* model SiOCH: methylated a-SiO₂, 2.8 Si-CH₃ nm⁻², 1.4 OH nm⁻², reaction OH* + OctSH → C8H17S* + H2O (OctSH = 1-octanethiol), slab cell with a surface area of 2.90 nm²: r2SCAN+rVV10 (remark: this method missed its lab check on barriers; one patch of a glass that a learned potential made; the slab may have a lower form) energy barrier with respect to the adsorbed state 1.57 eV, apparent activation energy relative to the separated reactants 0.68 eV
* low-density a-InGaZnO₄ (ρ = 4.75 g/cm³), Zn atom (bonded to 3 O; 2.56 Å from the defect) at an O vacancy holding two H (charge +2; as one H on metal and a hydroxyl; the missing O was bonded to 1 Ga and 2 Zn; nearest metals Ga at 1.8 Å, Zn at 2.5 Å, Zn at 2.8 Å, In at 3.1 Å and Ga at 3.7 Å): HSE06 on r2SCAN geometries (remark: such values missed their lab check; a learned potential made the glass) ⁶⁷Zn NQCC (C_Q) 54.4 MHz
* gas-phase reaction WCl3(NMe2)3 → WCl3(NMe2)2 + NMe2: a collision-limit estimate on CCSD(T)//PBE0-D3(BJ) (remark: not checked against measurements) upper bound on log10(k∞/s⁻¹) at 200 °C -4.3, upper bound on log10(k∞/s⁻¹) at 300 °C 0.0, upper bound on log10(k∞/s⁻¹) at 400 °C 3.0
* α-aluminum oxide, Mo substituting for Al (Mo_Al): DD-RSH-CAM shortest Mo–O bond length, q = 0 2.03 Å, off-centre displacement of the Mo atom at charge 0 0.01 Å, shortest Mo–O bond length, q = -1 2.10 Å, off-centre displacement of the Mo atom at charge -1 0.08 Å, shortest Mo–O bond length, q = -2 2.11 Å, off-centre displacement of the Mo atom at charge -2 0.05 Å